Simulation summary

Ga2InBNP3 in P1 by WC (remark: doubtful: it includes the strain energy of another functional's geometry) → ΔE_mix vs. Cm Ga3BNP3 and Cm In3BNP3 25.88 meV atom⁻¹